First-principles data

An O atom (bonded to 3 Ga; 2.63 Å from the defect) at an O vacancy holding one H (charge -1; as H on metal; the missing O was bonded to 3 Ga; nearest metals Ga at 1.6 Å, In at 1.8 Å, Ga at 2.1 Å, Ga at 3.1 Å and Ga at 3.4 Å) in amorphous In-Ga-O with In:Ga = 1:5 was studied in LAK on r²SCAN geometries (remark: such values missed their lab check; a learned potential made the glass; metals trap two of the electrons, and in HSE06 such forms are almost never as stable as charge +1), where its ¹⁷O quadrupolar coupling constant C_Q equals 5.57 MHz.